Simulation summary

DFT (r2SCAN) gives Co3CsO6 in C2/m a volume of 14.3 Å³/atom.